We ran r2SCAN on Pt<sub>2</sub>Fe (space group Cmcm) and found that its average Fe Bader charge is 0.92 e and its average Pt Bader charge is -0.46 e.
We ran r2SCAN on FeLaAs<sub>2</sub> (space group Pmma) and found that its mean atomic volume is 21.1 Å^3/atom.
When Ag<sub>4</sub>Te<sub>3</sub>S<sub>8</sub> (space group R-3m) is calculated with r2SCAN, the average Ag Bader charge is 0.47 e, the average Te Bader charge is 1.24 e and the average S Bader charge is -0.70 e.
When titanium monosulfide (space group I4<sub>1</sub>md) is calculated with r2SCAN, the ε<sub>2</sub> at 0.5 eV excluding the intraband (Drude) term is 17, the ε<sub>2</sub> at 0.75 eV excluding the intraband (Drude) term is 34, the ε<sub>2</sub> at 1 eV excluding the intraband (Drude) term is 44, the ε<sub>2</sub> at 1.25 eV excluding the intraband (Drude) term is 29, the ε<sub>2</sub> at 1.5 eV excluding the intraband (Drude) term is 22 and the ε<sub>2</sub> at 2 eV excluding the intraband (Drude) term is 16.
When Ag<sub>5</sub>LuF<sub>8</sub> (space group I-4) is calculated with r2SCAN, the mean atomic volume is 13.4 Å^3/atom.
We ran r²SCAN+rVV10 on PbHS (space group P21/c) and found that its calculated energy gap is 2.07 eV.
We ran r2SCAN on Ce2MgN2Se2 (space group C2/m) and found that its electron effective mass at 20° from [101] is 13 m0, its m<sub>e</sub>*[010] is 34 m0 and its electron effective mass at 11° from [10−1] is 43 m0.
When Ba3InSe4Cl (space group I4/mcm) is calculated with HSE06, the calculated energy gap is 3.30 eV.
When MnCoMg<sub>14</sub>O<sub>16</sub> (space group Pmmm) is calculated with r²SCAN+U, the effective mass of electrons along the crystallographic c axis is 46 m0.
When dysprosium arsenide (space group Fm-3m) is calculated with r2SCAN, the Re(ε) at 633 nm is 7.8 and the ε<sub>2</sub> at 633 nm is 10.
We ran r2SCAN on Ti<sub>3</sub>RhBa<sub>4</sub>O<sub>12</sub> (space group P3m1) and found that its volume scaling exponent of the magnetic moment is -0.08 and its B is 139 GPa.
When Ga<sub>3</sub>CoCa (space group Pnma) is calculated with r2SCAN, the maximum sphere-projected spin moment is 0.84 μ_B.
We ran r²SCAN shifted to the HSE06 gap on Zr<sub>3</sub>PbO<sub>8</sub> (space group I-42m) and found that its zero-frequency electronic refractive index is 2.24, its high-frequency dielectric constant ε<sub>∞</sub> is 5.02, its refractive index n (λ = 589 nm) is 2.32, its double refraction at long wavelengths is 0.122, its optical birefringence at 589 nm is 0.133 and its Abbe number is 22.
We ran r²SCAN+rVV10 on SnKAs (space group P6<sub>3</sub>mc) and found that its average K Bader charge is 0.75 e, its average Sn Bader charge is 0.25 e and its average As Bader charge is -1.00 e.
We ran r2SCAN on Rh<sub>6</sub>VSb (space group P4/mmm) and found that its magnetic moment is 0.00 μB per atom.
We ran r2SCAN on AlWV<sub>6</sub> (space group Pm-3) and found that its vanadium 3d density of states at the Fermi energy per eV per vanadium atom is 0.99, its tungsten 5d density of states at the Fermi energy per eV per tungsten atom is 0.44 and its aluminum 3p density of states at the Fermi energy per eV per aluminum atom is 0.087.
We ran r2SCAN on InCa<sub>2</sub>NaF<sub>8</sub> (space group Pmmm) and found that its sodium electric field gradient (V<sub>zz</sub>) is -0.96 ×10²¹ V/m², its sodium electric field gradient (EFG) asymmetry parameter is 0.56, its Na quadrupolar coupling constant C<sub>Q</sub> (absolute value) is 2.41 MHz, its highest-frequency Na NQR line is 1.27 MHz, its calcium electric field gradient (V<sub>zz</sub>) is 1.31 ×10²¹ V/m² and its calcium electric field gradient (EFG) asymmetry parameter is 0.39.
When Al<sub>2</sub>GaTi (space group P4/mmm) is calculated with r2SCAN, the modulus of rigidity is 68.3 GPa, the Young's modulus E is 171 GPa, the Poisson's ratio (μ) is 0.25, the density ρ is 4.66 g/cm³, the B is 115 GPa and the universal anisotropy factor A<sub>U</sub> is 0.11.
When SnCo<sub>2</sub>RbCl<sub>8</sub> (space group R-3) is calculated with r²SCAN+U+rVV10, the magnetic moment on the cobalt atom is 2.52 μ_B and the magnetic moment on the tin atom is -0.23 μ_B.
When Rb2CuCl2F4 (space group I4/mmm) is calculated with r2SCAN, the rubidium electric field gradient (V<sub>zz</sub>) is 3.02 ×10²¹ V/m², the rubidium electric field gradient (EFG) asymmetry parameter is 0.00, the Rb quadrupolar coupling constant C<sub>Q</sub> (absolute value) is 9.74 MHz, the highest-frequency Rb NQR line is 4.87 MHz, the copper electric field gradient (V<sub>zz</sub>) is 1.26 ×10²¹ V/m² and the copper electric field gradient (EFG) asymmetry parameter is 0.00.
We ran HSE06 on BaCuF4 (space group Cmc21) and found that its maximum absolute site-projected moment within Cu spheres is 0.81 μ_B.
We ran r2SCAN on Zn<sub>2</sub>AuSc<sub>3</sub> (space group P-3m1) and found that its stiffness matrix element C<sub>11</sub> is 170 GPa, its stiffness matrix element C<sub>12</sub> is 62.3 GPa, its stiffness matrix element C<sub>13</sub> is 48.3 GPa, its stiffness matrix element C<sub>33</sub> is 179 GPa, its stiffness matrix element C<sub>44</sub> is 39.3 GPa and its stiffness matrix element C<sub>14</sub> is 20.3 GPa.
When Al<sub>2</sub>Mg<sub>2</sub>Sr (space group I4/mmm) is calculated with r2SCAN, the Al–Al nearest-neighbor distance is 2.59 Å, the distance between the nearest magnesium and aluminum atoms is 2.88 Å and the distance between the nearest strontium and aluminum atoms is 3.51 Å.
When K3Hg2Cl2F5 (space group I4/mmm) is calculated with r2SCAN, the distance between the nearest mercury and fluorine atoms is 2.23 Å, the distance between the nearest mercury and chlorine atoms is 2.50 Å and the distance between the nearest potassium and fluorine atoms is 2.94 Å.